We ran r2SCAN+rVV10 on orthorhombic BaCaZnBi2 (Cmc2_1) and found that its potential-well depth of the polar phase (upper limit) is 35.4 meV atom⁻¹ and its energy of the nonpolar reference structure relative to the polar phase is 35.4 meV atom⁻¹.
We ran r2SCAN on rhombohedral Cu3TaTeS3 (R3m) and found that its largest linear electro-optic coefficient is 1.18 pm/V, its maximum electro-optic figure of merit n³r is 20.2 pm/V and its maximum n³r/ε with ε along the applied field is 2.94 pm/V.
When Ga3PTe3 (Cm) is calculated with r2SCAN with spin–orbit coupling (remark: The undoped crystal's own electrons and holes change the coefficient by 10 μV/K or more up to 10¹⁹ per cm³ at 300 K, up to 10²⁰ at 600 K and up to 10²⁰ at 900 K, and the second set's often at heavier doping and lower temperature too. Those values, of which some even have their sign reversed, hang on the gap, and on giving electrons and holes the same relaxation time. r2SCAN usually makes a gap too narrow. HSE06 gives these bands a gap of 0.38 eV), the intrinsic electrical conductivity divided by the relaxation time at 300 K is 0.48 ×10¹⁸ per Ω m s, the intrinsic electrical conductivity divided by the relaxation time at 600 K is 2.4 ×10¹⁸ per Ω m s and the intrinsic electrical conductivity divided by the relaxation time at 900 K is 5.9 ×10¹⁸ per Ω m s.
We ran r2SCAN+rVV10 on rhombohedral HfSnO3 (R-3) (at T = 300 K) and found that its 50% thermal conductivity accumulation frequency is 34 cm-1 and its 90% thermal conductivity accumulation frequency is 89 cm-1.
When rhombohedral Ba3Mn2O8 (R-3m) (at T = 300 K) is calculated with r2SCAN+U, the lattice thermal conductivity (κl) along [100] is 0.93 W/m·K, the phonon thermal conductivity along b is 0.93 W/m·K and the c-axis phonon thermal conductivity kph is 1.1 W/m·K.
When triclinic Li3BP2O8 (P-1) (at T = 600 K) is calculated with r2SCAN, the median heat-carrier MFP is 5.7 nm, the median group velocity of heat-carrying phonons is 3.5 km s⁻¹ and the median τph (heat carriers) is 1.6 ps.
When Cu2ZnGeSe4 (phase not stated) is measured, the thermal conductivity is 3.21 W/(m K) (300 K). We ran r2SCAN on Cu2ZnGeSe4 (I-4) (at 300 K) and found that its lattice thermal conductivity (κl) along [100] is 6.4 W/m·K, its phonon thermal conductivity along b is 6.4 W/m·K and its c-axis phonon thermal conductivity kph is 6.5 W/m·K.
When n-type conduction in monoclinic Zn(HSeO3)2·2H2O (P2_1/c) is calculated with r2SCAN with spin–orbit coupling, the thermoelectric power at 600 K and a carrier density of 1e+18 cm⁻³ is -715 μV K⁻¹, the thermoelectric power at 600 K and a carrier density of 1e+19 cm⁻³ is -517 μV K⁻¹, the thermoelectric power at 600 K and a carrier density of 1e+20 cm⁻³ is -321 μV K⁻¹ and the thermoelectric power at 600 K and a carrier density of 1e+21 cm⁻³ is -137 μV K⁻¹.
When Sc11Nb3O24 (P1) is calculated with r2SCAN (remark: signs depend on the cell's orientation), the piezoelectric stress constant (e31) is -0.01 C m⁻², the piezoelectric stress constant (e32) is -0.48 C m⁻², the piezoelectric stress constant (e33) is -0.29 C m⁻², the piezoelectric stress constant (e34) is 0.42 C m⁻², the piezoelectric stress constant (e35) is 0.40 C m⁻² and the piezoelectric stress constant (e36) is -0.19 C m⁻².
We ran r2SCAN+rVV10 on monoclinic Ag2MgP2S6 (C2/c) (at T = 300 K) and found that its median speed of the phonons responsible for heat conduction along the hardest heat-flow direction is 1.3 km s⁻¹ and its median relaxation time τ of the heat carriers in the most thermally resistive direction is 9.6 ps.
We ran HSE06 on triclinic ZnVF6 (P-1) and found that its high-frequency relative permittivity is 2.52, its refraction index is 1.59, its optical birefringence is 0.025, its below-bandgap Fresnel reflectance is 0.051 and its αe is 7.89 Å³ per formula unit.
We ran r2SCAN on triclinic ZnGa2TeS3 (P1) (remark: signs depend on the cell's orientation) and found that its electronic contribution to the electro-optic coefficient r63 is 2.92 pm/V, its electronic contribution to the electro-optic coefficient r41 is 2.85 pm/V, its electronic contribution to the electro-optic coefficient r52 is 2.87 pm/V, its electronic contribution to the electro-optic coefficient r11 is 1.12 pm/V, its electronic contribution to the electro-optic coefficient r53 is 0.93 pm/V and its electronic contribution to the electro-optic coefficient r31 is 0.88 pm/V.
We ran r2SCAN on Ca2RhTiO6 (P21/c) (at 600 K) and found that its cubic force at classical thermal amplitudes (% of harmonic) is 22, its Γ_4ph as a percentage of Γ_total for heat-carrying phonons is 12 and its coherences' conductivity κC as a percentage of total lattice thermal conductivity is 25.
We ran r2SCAN+rVV10 on AlOCl (Pmmn) (at 600 K) and found that its median speed of the phonons responsible for heat conduction along the hardest heat-flow direction is 2.8 km s⁻¹ and its median relaxation time τ of the heat carriers in the most thermally resistive direction is 60 ps.
When SrCuP (P63/mmc) is calculated with r2SCAN (remark: without LO-TO splitting), the highest-frequency Γ mode without LO–TO splitting is 263 cm-1.
We ran r2SCAN on orthorhombic Na2PtS2 (Cmc2_1) (at T = 300 K) and found that its 50% thermal conductivity accumulation frequency is 62 cm-1 and its 90% thermal conductivity accumulation frequency is 124 cm-1.
When monoclinic BaSi(PO4)2 (C2/m) is calculated with r2SCAN, the total (electronic + ionic) dielectric constant is 8.0.
When imiterite (Ag2HgS2) (P21/c) is calculated with r2SCAN, the high-frequency relative permittivity is 9.05, the ionic contribution to the dielectric constant is 6.83, the refraction index is 3.01, the optical birefringence is 0.216, the below-bandgap Fresnel reflectance is 0.251 and the αe is 18.0 Å³ per formula unit.
We ran r2SCAN on orthorhombic Rh2Sn (Pnma) and found that its ω_max is 235 cm-1, its phonon band centre is 147 cm-1, its first-moment Debye temperature is 282 K, its largest gap in the phonon spectrum is 0 cm-1, its vibrational zero-point energy is 27.3 meV atom⁻¹ and its gravimetric heat capacity at constant volume (298 K) is 0.220 J/g·K.
When orthorhombic Gd3ScO6 (Cmc2_1) is calculated with r2SCAN and HSE06, the longitudinal piezoelectric e constant maximised over direction is 0.50 C m⁻², the effective d33 along the optimum direction is 4.3 pC/N, the highest piezoelectric d constant for shear deformation is 8.8 pC/N, the magnitude of the hydrostatic piezoelectric coefficient dh is 0.5 pC/N, the maximum longitudinal piezoelectric voltage coefficient is 29.3 mV m/N and the maximum thickness-mode electromechanical coupling coefficient k_t² is 0.8 %.
When Sc4C3 (I-43d) is calculated with HSE06 with spin–orbit coupling, the S (undoped, τ ∝ 1/DOS, 600 K) is 741 μV K⁻¹ and the S (undoped, τ ∝ 1/DOS, 900 K) is 560 μV K⁻¹.
We ran r2SCAN on GaSbO4 (P21/c) (at 300 K) and found that its cubic force at classical thermal amplitudes (% of harmonic) is 12, its Γ_4ph as a percentage of Γ_total for heat-carrying phonons is 5 and its coherences' conductivity κC as a percentage of total lattice thermal conductivity is 2.
In experiments on Zr3N4 (phase not stated), the refractive index is 3.2. When Zr3N4 (Fd-3m) is calculated with HSE06, the high-frequency relative permittivity is 7.94, the refraction index is 2.82, the optical birefringence is 0.000, the below-bandgap Fresnel reflectance is 0.227 and the αe is 15.9 Å³ per formula unit.
When n-type conduction in rhombohedral Ba3ZnO4 (R-3c) is calculated with r2SCAN with spin–orbit coupling, the thermoelectric power at 600 K and a carrier density of 1e+18 cm⁻³ is -639 μV K⁻¹, the thermoelectric power at 600 K and a carrier density of 1e+19 cm⁻³ is -441 μV K⁻¹, the thermoelectric power at 600 K and a carrier density of 1e+20 cm⁻³ is -246 μV K⁻¹ and the thermoelectric power at 600 K and a carrier density of 1e+21 cm⁻³ is -79 μV K⁻¹.
We ran r2SCAN+rVV10 on monoclinic BaAs2 (Pc) and found that its spontaneous polarization is 2.5 μC/cm2, its barrier height for polarisation switching, upper bound is 4.0 meV atom⁻¹, its potential-well depth of the polar phase (upper limit) is 4.0 meV atom⁻¹, its ideal polarisation reversal field (upper limit) is 13.9 MV/cm and its energy of the nonpolar reference structure relative to the polar phase is 4.0 meV atom⁻¹.
We ran r2SCAN on monoclinic Cu2Ga2SeS3 (C2) and found that its wavenumber of the most intense infrared band is 350 cm-1, its highest infrared intensity among the vibrational modes is 370 km/mol, its sum of infrared (IR) band intensities is 1786 km/mol and its largest ωLO among the polar modes is 377 cm-1.
When cubic Pt3O4 (Pm-3n) is calculated with r2SCAN (remark: without LO-TO splitting), the highest-frequency Γ mode without LO–TO splitting is 687 cm-1.
When ZrCuSiAs-type LaZnAsO (P4/nmm) is calculated with r2SCAN, the wavenumber of the most intense infrared band is 296 cm-1, the highest infrared intensity among the vibrational modes is 1463 km/mol, the sum of infrared (IR) band intensities is 3262 km/mol and the largest ωLO among the polar modes is 531 cm-1.
We ran r2SCAN on orthorhombic Th(SO4)(OH)2 (Pnma) and found that its S a-axis RMS displacement at 298 K is 0.085 angstrom, its r.m.s. amplitude of vibration of sulfur parallel to the b axis at 298 K is 0.087 angstrom, its root mean square atomic displacement (S, ∥ c, 298 K) is 0.080 angstrom, its O a-axis RMS displacement at 298 K is 0.112 angstrom, its r.m.s. amplitude of vibration of oxygen parallel to the b axis at 298 K is 0.129 angstrom and its root mean square atomic displacement (O, ∥ c, 298 K) is 0.124 angstrom.
We ran r2SCAN on hexagonal Sr3FeN3 (P6_3/m) and found that its root mean square atomic displacement (Sr, ∥ c, 298 K) is 0.085 angstrom, its Sr RMS displacement ⊥ c at 298 K is 0.092 angstrom, its root mean square atomic displacement (Fe, ∥ c, 298 K) is 0.079 angstrom, its Fe RMS displacement ⊥ c at 298 K is 0.076 angstrom, its root mean square atomic displacement (N, ∥ c, 298 K) is 0.097 angstrom and its N RMS displacement ⊥ c at 298 K is 0.093 angstrom.
When holes in trigonal SrMg5Bi4 (P-3m1) is calculated with HSE06 with spin–orbit coupling, the thermoelectric power at 900 K and a carrier density of 1e+18 cm⁻³ is -79 μV K⁻¹, the thermoelectric power at 900 K and a carrier density of 1e+19 cm⁻³ is -67 μV K⁻¹ and the thermoelectric power at 900 K and a carrier density of 1e+20 cm⁻³ is 49 μV K⁻¹.
We ran r2SCAN+rVV10 and r2SCAN on Ba2ZrSe2S2 (I4/mmm) and found that its electron–LO-phonon coupling constant αe is 1.48, its electron-polaron binding energy Eb is 45 meV, its electron-polaron mass m_pol is 0.47 mₑ and its mean longitudinal optical phonon energy is 30 meV.